First-principles data

formula & space group & case & theory & remark & result \\
\hline
Ti3MoAl2 & P-3m1 & - & PET-OMAD-S (machine-learned potential) & - & elastic constant C44 47.03 GPa; Poisson's ratio (Hill average) 0.335; longitudinal speed of sound in a polycrystal 6.207 km/s; transverse speed of sound in a polycrystal 3.089 km/s; elastic Debye temperature 413.1 K \\
Ni4Ag5 & I4/mmm & - & MACE-MPA-0 (machine-learned potential) & - & formation energy 0.21 eV per atom \\
In$_5$C$_3$N & P6$_3$mc & - & PET-MAD-S 1.6+D3(BJ) (machine-learned potential) & - & bulk modulus 110 GPa \\
NbW2S3Te2Se & Cm & - & vdW-DF-cx & - & density of states within about 0.2 eV of the Fermi level 0.376 states/eV per atom \\
Ti4NbGa3 & I4/mmm & - & r²SCAN & - & formation energy -0.46 eV per atom \\
Ni$_4$Au$_5$Pd & Cmmm & - & PBEsol & - & longitudinal speed of sound in a polycrystal 4.048 km/s; transverse speed of sound in a polycrystal 1.758 km/s; elastic Debye temperature 244.5 K \\
La2Rh4CoBi3 & P-4m2 & - & r²SCAN & - & volume 22.0 Å³ per atom \\
C$_4$H$_7$I$_2$NS$_2$ & Cc & at 5 GPa & rVV10 & - & theoretical smallest direct gap 2.098 eV \\
Ir5CoAl4 & P4/mmm & -0.5% biaxial strain in the (001) plane & PBEsol & - & volume 13.2 Å³ per atom \\
21H-silicon carbide & P3m1 & +2% biaxial strain in the (0001) plane & SevenNet-0 (machine-learned potential) & - & energy relative to the unstrained cell 12.06 meV/atom; mean in-plane stress, positive in tension 8.924 GPa \\
LaTaO4 & Cmc21 & -3% uniaxial strain along [100] & r²SCAN & doubtful & electron effective mass 1.32 electron masses \\
Ge$_5$Se$_6$ & R$\bar{3}$m & - & r2SCAN+rVV10 & - & density of states within about 0.4 eV of the Fermi level 0.371 states/eV per atom \\
Ir$_4$Mg$_2$SrSi$_4$ & I$\bar{4}$2m & at 7.5 GPa & r²SCAN & - & lattice constant a 6.865 Å; lattice constant c 7.987 Å; density 8.977 g/cm³; mean distance to the nearest neighbour 2.421 Å; shortest distance from Mg to its first shell of neighbours 2.775 Å; longest distance from Mg to its first shell of neighbours 2.888 Å \\
tetragonal pentaerythritol (C$_5$H$_{12}$O$_4$) & - & at 6 GPa & rVV10 & - & hole mass (harmonic mean over directions) 2.009 m_e \\
CsScTe$_2$O$_8$ & P$\bar{3}$m1 & - & HSE06 & - & theoretical band gap 4.77 eV \\
Hf5CoZn4 & P4/mmm & - & r²SCAN & - & lattice constant a 3.230 Å; lattice constant c 16.45 Å; density 11.73 g/cm³; mean distance to the nearest neighbour 2.803 Å \\